Computed values

crystal & symmetry & system & functional & remark & result \\
\hline
Al$_4$C$_5$Zr$_2$ & R$\bar{3}$m & $\mathrm{Pt_{Al}}$ (site 2 of 2), 6.25% Pt substitution & HSE06 & - & density of states within about 0.4 eV of the Fermi energy 0.123 states/eV per atom \\
BaCaZn2Sn2 & P-3m1 & - & HSE12s & - & density of states within about 0.4 eV of the Fermi energy 0.150 states/eV per atom \\
Fe$_4$Mn & R$\bar{3}$m & $\mathrm{Zn_{Mn}}$, site fraction 1/7 & optPBE-vdW & - & density of states within about 0.4 eV of the Fermi energy 1.110 states/eV per atom; spin polarization P close to the Fermi level 35.65 %; total spin moment per cell 62.8 μ_B; highest spin magnetic moment among all atomic sites 2.089 μ_B \\
Ga$_2$Ir$_3$Zn & P4/mmm & - & PBEsol & - & density of states within about 0.4 eV of the Fermi energy 0.207 states/eV per atom \\
1T-NbS$_2$ & - & vanadium atom occupying a Nb lattice site, site fraction 1/9 & r2SCAN+D3(BJ) & - & density of states within about 0.4 eV of the Fermi energy 0.441 states/eV per atom; spin polarization P close to the Fermi level 1.30 %; highest spin magnetic moment among all atomic sites 1.746 μ_B \\
Al$_5$CuNi$_6$ & C2/m & $\mathrm{Ga_{Ni}}$ (next to 7 Al, 1 Cu and 6 Ni), site fraction 1/12 & HSE06 & - & density of states within about 0.4 eV of the Fermi energy 0.285 states/eV per atom \\
BaRhAl6 & P4/mmm & - & r2SCAN+SOC & - & density of states within about 0.4 eV of the Fermi energy 0.362 states/eV per atom \\
Pt$_8$Te & I4/mmm & neutral $\mathrm{V_{Pt}}$ (next to 10 Pt and 2 Te), calculated in a cell of 27 atoms & r2SCAN+SOC & - & density of states within about 0.4 eV of the Fermi energy 0.864 states/eV per atom \\
A15 Cr$_3$Rh & Pm$\bar{3}$n & $\mathrm{Cu_{Rh}}$, site fraction 1/8 & r2SCAN & - & density of states within about 0.4 eV of the Fermi energy 1.287 states/eV per atom \\
Mo$_2$S$_8$TaW & Pm & - & optB88-vdW & - & density of states within about 0.4 eV of the Fermi energy 0.245 states/eV per atom \\
HfRu3C & Pm-3m & neutral C vacancy, 40-atom cell & r2SCAN & - & density of states within about 0.4 eV of the Fermi energy 0.397 states/eV per atom \\
FeNb$_6$Sn & Pm$\bar{3}$ & $\mathrm{Pb_{Sn}}$, site fraction 1/4 & PBEsol & - & density of states within about 0.4 eV of the Fermi energy 0.996 states/eV per atom; spin polarization P close to the Fermi level 13.01 %; total spin moment per cell 1.89 μ_B; highest spin magnetic moment among all atomic sites 0.861 μ_B \\
Ti6C3O2 & C2/m & - & r2SCAN & - & density of states within about 0.4 eV of the Fermi energy 0.370 states/eV per atom \\
AlFeO$_6$Sr$_2$ & P4/mmm & neutral $\mathrm{V_{Sr}}$, calculated in a cell of 40 atoms & TM & - & density of states within about 0.4 eV of the Fermi energy 0.393 states/eV per atom; spin polarization P close to the Fermi level -32.13 %; highest spin magnetic moment among all atomic sites 2.393 μ_B \\
Cr$_3$GaHfSe$_8$ & R3m & neutral $\mathrm{V_{Se}}$ (next to 3 Cr), calculated in a cell of 26 atoms & PBEsol & doubtful: the moment doesn't fit the electron count, so bands are partly filled on this k-mesh & density of states within about 0.4 eV of the Fermi energy 0.221 states/eV per atom; spin polarization P close to the Fermi level 27.15 %; total spin moment per cell 19.35 μ_B; highest spin magnetic moment among all atomic sites 3.142 μ_B \\
Au$_2$BiIn$_2$Sn & R3m & neutral $\mathrm{Bi_{In}}$ (4-fold site), calculated in a cell of 24 atoms & TASK & - & density of states within about 0.4 eV of the Fermi energy 0.356 states/eV per atom \\
MgAg3Ga3 & R-3 & - & BEEF-vdW & - & density of states within about 0.4 eV of the Fermi energy 0.243 states/eV per atom \\
AgCuSn & F-43m & - & LDA & - & density of states within about 0.4 eV of the Fermi energy 0.364 states/eV per atom \\
WPd3Cu2 & P4/mmm & V substituting for W, 1 in 4 & PBEsol & - & density of states within about 0.4 eV of the Fermi energy 0.699 states/eV per atom \\
Ni$_4$RuTa & F$\bar{4}$3m & - & r2SCAN & - & density of states within about 0.4 eV of the Fermi energy 1.052 states/eV per atom; spin polarization P close to the Fermi level -21.46 %; highest spin magnetic moment among all atomic sites 0.595 μ_B \\
CoNi2Cu3Al6 & Cmmm & neutral Al-on-Cu antisite (next to 8 Al, 3 Cu and 3 Ni), 24-atom cell & r2SCAN & - & density of states within about 0.4 eV of the Fermi energy 0.226 states/eV per atom; spin polarization P close to the Fermi level -14.38 %; total spin moment per cell 1.332 μ_B; highest spin magnetic moment among all atomic sites 0.799 μ_B \\
Ni$_6$SnZn & P$\bar{6}$m2 & - & PBEsol & - & density of states within about 0.4 eV of the Fermi energy 1.134 states/eV per atom; spin polarization P close to the Fermi level -18.06 %; highest spin magnetic moment among all atomic sites 0.179 μ_B \\
ZrNbAl4 & F-43m & Ti substituting for Zr, 1 in 4 & OFR2 & - & density of states within about 0.4 eV of the Fermi energy 0.437 states/eV per atom \\
La3GaAl3 & P-1 & - & r2SCAN & doubtful: the cells may differ in a second way, such as a distortion that only some of them made, so their differences needn't come from the stated change & density of states within about 0.4 eV of the Fermi energy 0.594 states/eV per atom \\
Nb$_5$Te$_4$ & I4/m & - & BEEF-vdW & - & density of states within about 0.4 eV of the Fermi energy 0.675 states/eV per atom \\
IrSn & P$\bar{3}$m1 & $\mathrm{Zr_{Sn}}$, site fraction 1/18 & r2SCAN+SOC & - & density of states within about 0.4 eV of the Fermi energy 0.452 states/eV per atom \\
CoV$_{15}$ & Cmmm & neutral $\mathrm{Vac_{V}}$ (site 4 of 7), calculated in a cell of 32 atoms & HSE06 & - & density of states within about 0.4 eV of the Fermi energy 0.975 states/eV per atom \\
C$_2$Hf$_2$NTi & P3m1 & - & r2SCAN+SOC & - & density of states within about 0.4 eV of the Fermi energy 0.205 states/eV per atom \\
TaPd5Zn4 & P4/mmm & neutral Ta vacancy, 40-atom cell & r2SCAN+D3(BJ) & - & density of states within about 0.4 eV of the Fermi energy 0.319 states/eV per atom \\
Au$_4$Ga$_3$La & P4/mmm & neutral $\mathrm{Au_{i}}$, calculated in a cell of 32 atoms & N12 & - & density of states within about 0.4 eV of the Fermi energy 0.438 states/eV per atom \\
HfAgZn & P4/nmm & neutral Hf vacancy, 24-atom cell & r2SCAN & - & density of states within about 0.4 eV of the Fermi energy 0.497 states/eV per atom \\
Hf$_5$Ru$_6$Sn & Immm & $\mathrm{Sc_{Hf}}$ (site 2 of 3), 10% Sc substitution & r2SCAN & - & density of states within about 0.4 eV of the Fermi energy 0.189 states/eV per atom \\